r2SCAN on HSE06 geometries predicts that a pair made of gallium on the arsenic site and gallium on the arsenic site in zinc-blende gallium monoarsenide (charge 0, spin 1, about Cs symmetry, nucleus: As with 4 Ga at 2.45 to 2.47 Å, 3.91 Å from the atom with the most spin) (remark: the ground state is unsure; the isotropic part lacks core polarization; in a test radical the isotropic part was over 25% off the all-electron value) has a ⁷⁵As isotropic hyperfine coupling constant a_iso of 45.8 MHz and a b(⁷⁵As) (anisotropic hf term, A∥ = a + 2b) of -10.7 MHz.